{"formula": "diamond-cubic Ge", "sg": "Fd-3m", "case": "Rh on Ge's site, charge -1", "xc": "HSE06", "remark": "rough, as its electronic state depends on the k-points; rough, as an atom is too loosely held to be harmonic; the force constants are rough", "stretching force constant between Rh and Ge (the 4 nearest Ge) [eV/Å²]": 9.3}